crystal & system & method & remark & smallest-magnitude principal value of the ¹⁷O hyperfine tensor [MHz] & ¹⁷O A-tensor eigenvalue of intermediate magnitude [MHz] & principal component of A(¹⁷O) with the largest absolute value [MHz] & A$_{iso}$^core(¹⁷O) [MHz] \\
\hline
monoclinic HfO$_2$ & beryllium replacing hafnium, charge -1, spin 1/2, about C1 symmetry, nucleus: O with 3 Hf at 2.05 to 2.10 Å, 2.83 Å from the atom with the most spin & HSE06 & this charge is never the stable one & -1.51 & -1.69 & -8.74 & 1.66 \\